{"compound": "a-InGaZnO4", "system": "O atom (neighbours Ga at 1.91 Å (which has 3 O), Zn at 2.02 Å (4 O), Zn at 2.07 Å (4 O), Zn at 2.08 Å (4 O); 2.74 Å from the defect) at an O vacancy (charge 0; the missing O was bonded to 2 Ga and 1 Zn; nearest metals Ga at 1.4 Å, Ga at 1.5 Å, Zn at 2.8 Å, In at 2.9 Å and In at 3.4 Å)", "method": "LAK with a full core hole on r2SCAN geometries", "remark": "such values missed their lab check; a learned potential made the glass; includes a lasting rearrangement of the glass", "change in oxygen K-edge X-ray absorption onset energy from that of the same atom without the defect [eV]": -0.21, "O K-edge absorption centroid shift relative to the same atom without the defect [eV]": -0.04}